First-principles data

PBEsol on r2SCAN+rVV10 geometries gives a substrate-free Hf₀.₅Zr₀.₅O₂ film with a thickness of 6 cation layers, cut parallel to the (010) plane of the polar Pca21 crystal (polar axis c, Hf and Zr in alternate planes, 2×1 cell, bare, doped with 2 La for Hf and 1 O vacancy per 53 Å² cell, dopants in the outermost cation layer) (remark: the same calculation in r2SCAN+rVV10 missed its lab check; includes a lasting rearrangement of the host; the doped film is only metastable with the dopants in the middle) a segregation energy from the film's middle (negative if favorable) of -0.515 eV per La.
PBEsol on r2SCAN+rVV10 geometries predicts that a free-standing (101) film of 6 cation layers cut from tetragonal (P42/nmc) ZrO2 (indexed on a 3.6 × 3.6 × 5.2 Å cell, with 2 H2O taken up on each face, doped with 2 La for Zr and 1 O vacancy per 45 Å² cell, dopants in the second cation layer) (remark: the same calculation in r2SCAN+rVV10 missed its lab check; includes a lasting rearrangement of the host) has a segregation energy from the film's middle (negative if favorable) of -0.325 eV per La.
one-shot HSE06 on r2SCAN+rVV10 orbitals and geometries gives a freestanding (10-10)-oriented film of wurtzite AlN (P63mc, 6 cation layers thick) (3×2 cell, bare, doped with 1 La for Al per 92 Å² cell, dopants in the second cation layer) (remark: the same calculation in r2SCAN+rVV10 missed its lab check) a segregation energy from the film's middle (negative if favorable) of -0.796 eV per La.